r2SCAN+rVV10 gives (NH₄)₂CO₃·H₂O (Pnma) an electrons per atom (filled shells, C 2p) of 1.4, a band centre from the valence band top (filled shells, C 2p) of -5.53 eV, an electrons per atom (filled shells, H 1s) of 0.4, a band centre from the valence band top (filled shells, H 1s) of -7.30 eV, an electrons per atom (filled shells, O 2p) of 4.9 and a band centre from the valence band top (filled shells, O 2p) of -3.04 eV.

r²SCAN predicts that In₃Au₂IrYGd₂ (Amm2) has a mean Bader charge (Gd) of 1.58 e, a mean Bader charge (Y) of 1.74 e, a mean Bader charge (Ir) of -1.67 e, a mean Bader charge (Au) of -1.70 e and a mean Bader charge (In) of 0.06 e.

r2SCAN shifted to the HSE06 gap gives chalcomenite (CuSeO₃·2H₂O) a refractive index at long wavelengths of 1.71, an electronic permittivity of 2.93, a refractive index at 589 nm of 1.74, a birefringence at long wavelengths of 0.018, a birefringence at 589 nm of 0.024 and a Abbe number of 33. In the lab, it shows a refractive index of 1.732 (chalcomenite, at 589 nm).

r²SCAN predicts that AlZnNiHf (F4̄3m) has a mean Bader basin volume (Hf) of 13.8 Å³, a mean Bader basin volume (Ni) of 17.9 Å³, a mean Bader basin volume (Zn) of 16.8 Å³ and a mean Bader basin volume (Al) of 10.4 Å³.

r2SCAN+U predicts that Cr(SO4)2 (R3) has an energy of formation of -1.52 eV per atom.

r²SCAN gives PdSr (Cmcm) a volume of 27.1 Å³ per atom.

r2SCAN+rVV10 gives CuKCsSb (Cmcm) a hole mass (along c) of 0.62 m_e, a hole mass (along a) of 0.71 m_e and a hole mass (along b) of 1.4 m_e.

r2SCAN+rVV10 predicts that AsN (Cm) has a bulk over shear modulus of 1.56, a longitudinal sound speed of 3.04 km/s, a transverse sound speed of 1.79 km/s, a mean sound speed of 1.98 km/s, a Debye temperature of 206 K and a minimum lattice thermal conductivity of 0.45 W/(m K).

r²SCAN gives calcium thiosilicate (Fddd) an energy above hull of 54 meV/atom, a cohesive energy of 4.67 eV/atom and a density of 2.32 g/cm³.

HSE06 predicts that Sn₂AgCa₄Na (R3̄m) has a computed band gap with spin-orbit coupling of 0.00 eV.

r²SCAN gives IrNi₃Co₂ (Cmmm) an interband ε2 (0.5 eV) of 86, an interband ε2 (0.75 eV) of 44, an interband ε2 (1 eV) of 46, an interband ε2 (1.25 eV) of 46, an interband ε2 (1.5 eV) of 40 and an interband ε2 (2 eV) of 29.

r²SCAN gives Ir₂RbF₁₁ (Ibam) a field gradient Vzz (Rb) of 1.56 ×10²¹ V/m², a field gradient's asymmetry (Rb) of 0.96, a quadrupole coupling size (Rb) of 5.04 MHz and a highest NQR line (Rb) of 2.88 MHz.

r²SCAN gives V₅TaC₆ (C2/m) (remark: metallic, and in good metals electrons carry most of the heat) a bulk over shear modulus of 1.37, a longitudinal sound speed of 8.93 km/s, a transverse sound speed of 5.44 km/s, a mean sound speed of 6.00 km/s, a Debye temperature of 849 K and a minimum lattice thermal conductivity of 2.5 W/(m K).

r²SCAN predicts that Nb2PdPt (Cmmm) has a mean Bader charge (Nb) of 1.02 e, a mean Bader charge (Pd) of -0.82 e and a mean Bader charge (Pt) of -1.23 e.

r²SCAN gives TiCo6Sn6 (P6/mmm) a log moment slope with log volume of 0.97 and a hydrostatic bulk modulus of 130 GPa.

r2SCAN+rVV10 shifted to the HSE06 gap predicts that U₃LiRb₃Se₈ (R3̄m) has a refractive index at long wavelengths of 2.34, an electronic permittivity of 5.48, a refractive index at 589 nm of 2.84, a birefringence at long wavelengths of 0.400, a birefringence at 589 nm of 0.991 and an onset of direct absorption at 1 per μm of 2.28 eV.